Calculated properties

Crystal; Symmetry; Case; Functional; Remark; Quadrupolar coupling constant of ⁹¹Zr [MHz]; Quadrupole asymmetry parameter
monoclinic ZrO₂; P2₁/c; native zirconium interstitial (Zrᵢ), charge +1, spin 1/2, about C1 symmetry, nucleus: Zr with 7 O at 2.13 to 2.29 Å and 1 Zr at 2.76 Å, 2.76 Å from the atom with the most spin; DFT-HSE06; not checked against measurements; 26.1; 0.85